First-principles data

Crystal; Symmetry; Case; Functional; CO adsorption energy (HSE06) [eV]
CuFeS₂(100) slab; Pna2₁; slab: large; the study of adsorption in HSE06 (starting from r2SCAN's structures); -0.57
NaBaAgSiO₄(100) slab; I4̄; slab: large; the study of adsorption in HSE06 (starting from r2SCAN's structures); -0.62
Pd₂GaAlGe₄Ir₄Te₆(100) slab; P2₁; slab: large; the study of adsorption in HSE06 (starting from r2SCAN+rVV10's structures); -0.42
ZnBeTe₂(112) slab; P4̄m2; -; the study of adsorption in HSE06 (starting from r2SCAN+rVV10's structures); -0.68
Ag₂HgSiSeS₃(010) slab; Cm; -; the study of adsorption in HSE06 (starting from r2SCAN's structures); -0.28
NiPdAl3; P3m1; (01-11) surface; the study of adsorption in HSE06 (starting from r2SCAN's structures); -1.41
BaSc₂Te₄(130) slab; Cmcm; -; the study of adsorption in HSE06 (starting from r2SCAN's structures); -0.59
ZnTe2; P-421m; (100) surface, slab: large; the study of adsorption in HSE06 (starting from r2SCAN+rVV10's structures); -0.26
AgTaO3; C2/m; (001) surface, slab: large; the study of adsorption in HSE06 (starting from r2SCAN's structures); -0.73